When an In atom (neighbours O at 2.15, 2.21, 2.25, 2.30 and 2.48 Å; H at 1.76 Å; nearest metal Zn at 2.91 Å; 1.76 Å from the defect) at an O vacancy holding two H (charge 0; as two H on metals; the missing O was bonded to 2 Ga and 1 Zn; nearest metals Ga at 1.7 Å, Ga at 1.9 Å, Zn at 3.4 Å, In at 3.9 Å and Ga at 4.1 Å) in a-InGaZnO4 (low density, 5.24 g/cc) is calculated with LAK on r2SCAN geometries (remark: such values missed their lab check, which had only other elements; a learned potential made the glass; the sign means little, as η is near 1), the ¹¹⁵In quadrupolar coupling constant C_Q is -296 MHz and the ηQ is 0.98.